| Compound | Space group | System | Method | Remark | Result |
|---|---|---|---|---|---|
| clean TiN(100) surface | - | ordered monolayer of the phosphonic acid C2H7O3P (R-PO(OH)2 → RPO3H* + ½ H2, R = ethyl), 4.48 molecules per nm², 2 per cell | optB88-vdW on rev-vdW-DF2 geometries | not checked against measurements; noisy by about 0.05 eV | work function Φ of the uncoated substrate 3.19 eV |
| V2AlC | P63/mmc, hexagonal | H bound to the C vacancy, H next to 6 V | RPBE on rescaled r2SCAN geometries | not checked against measurements | E_b of interstitial H to the vacancy (no ZPE, E_b > 0 for attraction) 1.14 eV; E_b(H–vacancy) for interstitial H (positive = bound, incl. r²SCAN ZPE) 1.14 eV |
| amorphous SiOCN containing 11 atomic percent hydrogen (modeled as Si40O40N18C10H14) | - | reaction Si-N + HCl → Si-Cl + H-N of one molecule with one Si-N bond, at one 1.72 Å bond picked for a low transition state, with the attacked Si bonded to 1 O and 3 N, and the leaving N to 1 H and 2 Si at angles of 116° and 116° to the bond | r2SCAN+rVV10 | not checked against measurements; the glass is a bond-switching model | energy of the pre-reaction complex relative to the gas-phase molecule and the bare glass -0.56 eV |
| reaction SiH2(OH)-Si(SiH3)3 + OH⁻ (Si-Si cleavage, aqueous, Si cluster model) | - | 3 further explicit waters, etchant at 1 mol/L, associative path | LC-ωPBE-D3(BJ)/SMD//B3LYP-D4 | this method missed its lab check | Gibbs free energy of the reactant complex relative to the separated reactants at 25 °C -15.1 kJ/mol; ΔG_TS1 relative to the sum of the isolated reactants (Si–O bond making, T = 25 °C) 47.8 kJ/mol; free energy of intermediate 1 (adduct) at 25 °C with respect to the separated reactants 14.0 kJ/mol; ΔG of the second intermediate vs. separated reactants (bond broken, new group bound to the center, 25 °C) -19.5 kJ/mol; ΔG(separated reactants → H-transfer TS3) at 25 °C -3.3 kJ/mol; ΔG of the product complex vs. separated reactants (25 °C) -79.4 kJ/mol |
| H at an interstitial site in amorphous In-Ga-Zn oxide (In:Ga:Zn = 2:1:2 at. ratio) | - | 161-atom sample no. 7, Fermi level at the conduction band minimum, against ½H2 | DD-PBE0 | a learned potential made the glass; not checked against measurements; includes a lasting rearrangement of the glass | ΔE_f of OH adjacent to two trapped electrons at its lowest-energy site (q = -1) -0.57 eV |
| half-reaction [SbF2(OH)4]⁻(aq) + 2 H⁺(aq) + 2 e⁻ → [SbF2(OH)2]⁻(aq) + 2 H2O | - | - | ωB97M-V/SMD//B3LYP-D4 with no outer waters | this method missed its lab check; the method's mean absolute error on like measurements is 0.49 V | standard redox potential (vs. SHE) 0.53 V |
| splitting of a free GeF4 molecule into neutral GeF3 and F fragments | - | - | ωB97M-V//ωB97X-D3(BJ) | not checked against measurements | bond dissociation energy D_0 5.20 eV |
| a-HfO2 with OH coverage of 6.7 nm⁻² | - | C atom (in C5H9O2; bonded to 2 O and C) of reacted tBuCOOH (split into C5H9O2 (on Hf) and H (on O)), coverage 0.84 per nm² | r2SCAN ΔSCF on r2SCAN+rVV10 geometries | its lab check passed, but had no case like this; one small patch, and a learned potential made the glass; other products may be lower; less sure, as electrons probably drifted into a level that the hole pulls down | C 1s core-level binding energy (CLBE, from the surface's pre-adsorption vacuum level, aligned to one measured peak) 292.79 eV |